DFT results

At the r2SCAN+rVV10 level, CsNiGe4As6Te18 (space group P-3m1) shows a G of 6 GPa and an elastic modulus of 16 GPa.
At the HSE06 with spin-orbit coupling level, BiBO3 (space group P21/c) shows an Eg,dir − Eg (HSE06+SOC) of 0.09 eV and an Eg(HSE06) − Eg(HSE06+SOC) of 0.48 eV.
According to r²SCAN, BaPd2Si2 (space group I4/mmm) has a density of 6.22 g/cm3, a cohesive energy per atom of 4.60 eV atom⁻¹ and a N(EF) of 0.481 per eV per atom.
According to r2SCAN+U+rVV10, Cr18Si5O33(CH3)5(BO3) (space group R3) has a G of 28 GPa and an elastic modulus of 67 GPa.
According to r²SCAN, the (31-1) face of LiTa4Os5 (space group C2/m) has a workfunction of 4.25 eV.
At the r²SCAN level, Mn2Ni2RhBi4 (space group P42/m) shows a volume of 21.7 Å3/atom.
At the r2SCAN+rVV10 level, 3R-TaS2 (space group R3m) shows an interlayer slip barrier per unit area of 1.48 meV Å⁻² and a barrier height for layer gliding (at the higher-barrier gap where there are two) of 1.48 meV Å⁻².
At the r²SCAN level, MgPd2Zn (space group I4/mmm) shows a net magnetic moment μ of 0.00 μB/atom.
At the r2SCAN+rVV10 level, BaSr3Ti4O12 (space group Im-3m) shows a formation enthalpy of -3.51 eV atom⁻¹.
At the r2SCAN+rVV10 level, CdZn2Te3 (space group Cc) shows a net magnetic moment μ of 0.00 μB/atom.
According to HSE06, NaSn2O3(OH)3 (space group Cm) has a calculated lowest direct bandgap of 4.54 eV.
According to r2SCAN+rVV10, with faces that a learned potential relaxed and DFT didn't, Cs2Hf4Ti3C14Te6Se6 (space group P3) has an energy of formation of a 5 nm nanocrystal based on surface slabs optimised with an ML potential instead of DFT of -0.580 eV atom⁻¹.
According to r2SCAN+rVV10, the (0001) surface of Ba3Ca2As3 (space group P63/mcm) has a surface energy σ of 0.59 J m⁻².
According to r2SCAN+rVV10, KBaFeS4 (space group Pnma) has a net magnetic moment μ of 0.43 μB/atom.
According to r²SCAN, the (001) face of RaYPd4Ge2Si2 (space group P4/mmm) has a surface energy σ of 0.73 J m⁻².
At the r²SCAN level, the (001) face of MgNiN (space group P42/mmc) shows a surface energy σ of 1.18 J m⁻².
At the r²SCAN level, Ni13Pt11 (space group I4/mmm) shows a largest local moment of 1.01 Bohr magnetons, a Js of 0.59 T, an absolute spin polarisation at the Fermi level of 61 % and an energy advantage of parallel spin alignment over the best alternative arrangement of 27 meV per magnetic atom.
At the PBEsol level, NaTi3Ru2IrAlBi (space group I-4m2) shows a formation enthalpy of -0.65 eV atom⁻¹.
According to r²SCAN, Na3ScV2O8 (space group Pnnm) has an incompressibility of 81 GPa.
According to r²SCAN, SrNb2Se4 (space group Pmmn) has a density of 5.81 g/cm3, an energy above the convex hull of competing phases of 25 meV/atom and a cohesive energy per atom of 4.93 eV atom⁻¹.
At the r²SCAN level, CaZr2N3 (space group P-3m1) shows a volume of 12.8 Å3/atom.
At the r²SCAN level, Cs3Y2I9 (space group P63/mmc) shows a net magnetic moment μ of 0.00 μB/atom.
At the HSEsol level, CdIn32Sn8S31 (space group P1) shows a calculated band gap of 1.03 eV.
At the r2SCAN+rVV10 level, the (010) face of ZnIn2SiP4 (space group Pc) shows an ionization potential of 5.41 eV.